Within r2SCAN, complex of one oxygen vacancy and 2 hydrogen atoms near the a-Al₂O₃/a-InGaZn₄O₇ interface (5.2 Å into the amorphous Al2O3 from interface 1) (remark: one site in one model; not checked against measurements) is found to have a binding energy (positive if bound) relative to 2 free H atoms (charge 0 before and after) of 5.67 eV.
complex of one oxygen vacancy and 2 hydrogen atoms near the a-SiO₂/a-InGaZnO₄ interface (2.2 Å into the amorphous InGaZnO4 from interface 1) was studied in r2SCAN (remark: one site in one model; a lower structure may be missing; the passivant doesn't stay bonded at the defect; includes a wider rearrangement of the stack; an unsure charge correction; not checked against measurements), where its binding energy (positive if bound) relative to 2 free H atoms (Fermi level at the VBM of amorphous InGaZnO4) equals 9.70 eV, its binding energy (positive if bound) relative to 2 free H atoms (Fermi level at mid-gap of amorphous InGaZnO4) equals 8.19 eV and its binding energy (positive if bound) relative to 2 free H atoms (Fermi level at the CBM of amorphous InGaZnO4) equals 6.68 eV.
Within r2SCAN, complex of one oxygen vacancy and 2 hydrogen atoms near the a-Al₂O₃/a-InGaZnO₄ interface (1.4 Å into the amorphous Al2O3 from interface 2) (remark: one site in one model; a nearby site is lower; a lower state of another sort isn't counted; a lower structure may be missing; not checked against measurements) is found to have a binding energy (positive if bound) relative to 2 free H atoms (charge +2 before and after) of 5.52 eV.